Simulation summary

AgCu3Ni4O12 (Im-3) was studied in r2SCAN+U, where its field gradient Vzz (Ag) equals 0.00 ×10²¹ V/m², its field gradient Vzz (Cu) equals -11.9 ×10²¹ V/m², its field gradient's asymmetry (Cu) equals 0.13, its quadrupole coupling size (Cu) equals 63.5 MHz, its highest NQR line (Cu) equals 31.9 MHz and its field gradient Vzz (Ni) equals -1.51 ×10²¹ V/m².

MgIr2B2 (#139) was studied in r2SCAN, where its field gradient Vzz (Mg) equals -2.43 ×10²¹ V/m², its field gradient's asymmetry (Mg) equals 0.00, its quadrupole coupling size (Mg) equals 11.7 MHz, its highest NQR line (Mg) equals 3.51 MHz, its field gradient Vzz (B) equals -0.74 ×10²¹ V/m² and its field gradient's asymmetry (B) equals 0.00.

RaTe2 (#140) was studied in r2SCAN+rVV10, where its field gradient Vzz (Ra) equals -1.98 ×10²¹ V/m², its field gradient's asymmetry (Ra) equals 0.00, its field gradient Vzz (Te) equals 78.3 ×10²¹ V/m² and its field gradient's asymmetry (Te) equals 0.03.

IrPd2Zn5 (#139) was studied in r2SCAN, where its field gradient Vzz (Pd) equals 7.97 ×10²¹ V/m², its field gradient's asymmetry (Pd) equals 0.00, its quadrupole coupling size (Pd) equals 127 MHz and its highest NQR line (Pd) equals 38.2 MHz.